Calculations on Cu3MnInSnO6 in C2, monoclinic with r²SCAN+U yield an average volume per atom of 13.2 Å³/atom.
With diffusion Monte Carlo on cohesion (with LDA's fixed nodes, against r²SCAN), we obtain for ordered BeTe0.5Se0.5 in I-42d, tetragonal a DMC correction to E_coh of -0.10 eV per atom.
Calculations on Sn3Se5 in C2/m, monoclinic with r²SCAN+rVV10 yield a computed energy gap of 0.00 eV.
With r²SCAN+U, we obtain for CuCd4O5 in I4/m, tetragonal a computed energy gap of 0.15 eV.
Calculations on CaAuGaO4 in R3m, rhombohedral with r2SCAN yield a formation energy per atom of -1.52 eV per atom.
Calculations on AgHg2GaTe4 in I-42m with r²SCAN+rVV10 yield an average volume per atom of 32.4 Å³/atom.
With r²SCAN+U, we obtain for CoWO3(BO3) in P1, triclinic a formation energy per atom of -1.95 eV per atom.
With r2SCAN, we obtain for the (221) surface of Mn2CoZn in P42/mnm an electron work function of 4.54 eV.
Calculations on ZrNbCo4Sn2 in P4/mmm, tetragonal (double counting: fixed, bands: r2scan, kelvin: 600) with r²SCAN+DMFT at 600 K with a fixed double counting, paramagnetic yield a paramagnetic DMFT band gap of 0.0 eV, a DMFT long-time local moment along one axis in the paramagnetic state, maximum over sites of 0.50 μ_B and a largest DMFT instantaneous local moment m_inst along the spin quantisation axis of 1.66 μ_B.
With r2SCAN, we obtain for SrZr3CS5 in Cmcm a volumetric mass density of 3.46 g/cm³, an E_hull (compound itself excluded from the hull) of 126 meV atom⁻¹ and a cohesive energy (E_coh) of 5.82 eV per atom.
Calculations on KSrFe3O6 in C2221, orthorhombic with r2SCAN yield a formation energy per atom of -1.89 eV per atom.
With PBEsol, we obtain for Mg13Rh(CN2)14 in P-3m1 a volumetric mass density of 2.68 g/cm³, an E_hull (compound itself excluded from the hull) of 39 meV atom⁻¹ and an electronic density of states at the Fermi level N(EF) of 0.06 per eV per atom.
Calculations on Cu2ZnMn(AsO4)2 in C2/m with r²SCAN+U yield a formation energy per atom of -1.41 eV per atom.
Calculations on Ru3IrO8 in Immm with r2SCAN yield a bulk modulus B0 of 265 GPa.
With r2SCAN, we obtain for LaMg3N3 in P2/c, monoclinic a volumetric mass density of 4.32 g/cm³, an E_hull (compound itself excluded from the hull) of 64 meV atom⁻¹ and a cohesive energy (E_coh) of 4.38 eV per atom.
Calculations on Fe4Pt in R-3m, rhombohedral with r2SCAN yield a net magnetization of 2.43 Bohr magnetons per atom.
With r²SCAN+rVV10, we obtain for Cu3In3Ga2P2S6 in I-42m, tetragonal a volumetric mass density of 4.65 g/cm³, an E_hull (compound itself excluded from the hull) of 12 meV atom⁻¹ and a cohesive energy (E_coh) of 3.84 eV per atom.
Calculations on the (110) facet of LiLu(NO3)4 in P1, triclinic with r2SCAN yield a surface formation energy of 0.08 J/m².
Calculations on Y2NiSiO6 in I41/acd, tetragonal with r²SCAN+U yield an average volume per atom of 11.9 Å³/atom.
With r2SCAN, we obtain for ZnWN2 in P63mc, hexagonal a volumetric mass density of 10.96 g/cm³ and a cohesive energy (E_coh) of 5.18 eV per atom.
With r²SCAN+D4, we obtain for Bi2AsSe3 in P-3m1 a computed energy gap of 0.00 eV.
Calculations on Sc2SnSe5 in C2/m, monoclinic with r²SCAN+rVV10 yield a formation energy per atom of -1.36 eV per atom.
With r²SCAN+rVV10, we obtain for RuAu3P3 in Pm, monoclinic (remark: the magnetic order is undecided) a maximum local moment m_max of 0.33 μ_B, a saturation magnetization of 0.00 T, a magnitude of the spin polarisation of the Fermi-level density of states of 0.00 % and an energy change from FM to the most stable non-FM ordering of -1 meV per magnetic atom.
Calculations on PdZn11 in P63/mmc with r2SCAN yield an average volume per atom of 14.0 Å³/atom.
Calculations on Mg2Fe5Cu2CdAl6 in P4/mmm, tetragonal with r²SCAN+rVV10 yield a maximum local moment m_max of 2.13 μ_B, a saturation magnetization of 0.00 T, a magnitude of the spin polarisation of the Fermi-level density of states of 0.00 % and an energy change from FM to the most stable non-FM ordering of -75 meV per magnetic atom.
With r2SCAN, we obtain for ordered Zr0.5Ti0.5N in P4/mmm, tetragonal a net magnetization of 0.00 Bohr magnetons per atom.
Calculations on V12Al3C8 in P63/mcm, hexagonal with r2SCAN yield a volumetric mass density of 5.28 g/cm³, an E_hull (compound itself excluded from the hull) of -12 meV atom⁻¹, a cohesive energy (E_coh) of 6.19 eV per atom and an electronic density of states at the Fermi level N(EF) of 0.45 per eV per atom.
Calculations on LaY2GaO6 in Cmc21, orthorhombic with r2SCAN yield a net magnetization of 0.00 Bohr magnetons per atom.
Calculations on sinhalite (MgAlBO4) with HSE06 yield a computed energy gap of 8.34 eV.
With r²SCAN+rVV10, we obtain for the (110) facet of full-Heusler Co2FeSi a surface formation energy of 2.62 J/m².
With r2SCAN, we obtain for LiMn2 in I4/mmm, tetragonal a volumetric mass density of 4.28 g/cm³, an E_hull (compound itself excluded from the hull) of 103 meV atom⁻¹, a cohesive energy (E_coh) of 2.58 eV per atom and an electronic density of states at the Fermi level N(EF) of 0.27 per eV per atom.
With r²SCAN+rVV10, we obtain for ZrAs2O5 in C2/c, monoclinic a volumetric mass density of 4.91 g/cm³ and a cohesive energy (E_coh) of 5.44 eV per atom.